Calculated properties

Formula & Symmetry & System & Theory & Remark & Result \\
\hline
CsCl-type ruthenium monoaluminide & - & under uniaxial strain of -0.8% in the [001] direction & PBEsol & - & DOS near E_F (about ±0.2 eV) 0.774 states/eV per atom; mean Fermi speed 5.684 10⁵ m/s; strain energy 0.674 meV per atom; tension-positive uniaxial stress -1.991 GPa \\
Zn₃LaSi₂ & P6/mmm & starting from the P63/m structure & PBE & doubtful: it includes the strain energy of another functional's geometry & total-energy difference E − E_P6/mmm 3.20 meV per atom \\